{"compound": "monoclinic zirconia", "space_group": "P21/c, no. 14", "system": "Si at the Zr position (SiZr), charge +1, spin 1/2, about C1 symmetry, nucleus: Zr with 7 O at 2.03 to 2.29 Å, 2.12 Å from the atom with the most spin", "method": "DD-PBE0 on HSE06 geometries", "remark": "the isotropic part lacks core polarization", "axial hyperfine parameter b of ⁹¹Zr (defined by A∥ = a + 2b) [MHz]": 0.60}